First-principles data

Compound & Symmetry & Case & Functional & Remark & Result \\
\hline
trigonal Ba3SrNb2O9 & P-3m1, trigonal & Re(Nb), doped with 25% rhenium & MGGAC & - & calculated maximum gap around the Fermi energy 1.715 eV; calculated gap between the highest occupied and lowest unoccupied levels 0.000 eV \\
rhombohedral TiPd4Al3 & R-3m, rhombohedral & Al(Ti)⁰, calculated in a cell of 32 atoms & r2SCAN & - & average displacement of first-nearest-neighbor atoms away from the defect site -0.005 Å; largest displacement magnitude among host-lattice atoms 0.044 Å \\
tetragonal Ca2Pt2Pd2P3 & I-4m2, tetragonal & Pd(P)⁰ (4-fold site), calculated in a cell of 36 atoms & PBEsol & doubtful: it relaxed to a cell whose proportions differ from the given one's by over 8% & DOS near EF (about ±0.4 eV) 0.389 states/eV per atom \\
Al5P4Sb & Cm & Ga substituting for Al (site 5 of 5), 1 in 25 & PET-OMAD-S (machine-learned potential) & - & ΔE_sub 0.16 eV \\